DFT results

Crystal  Symmetry  Method  E_hull [meV/atom]  ρ [g/cm3]  Formation enthalpy with spin-orbit coupling [eV/atom]
Cl6Fr2HgPd  I4/mmm  r2SCAN+rVV10  0.0  5.43  -1.461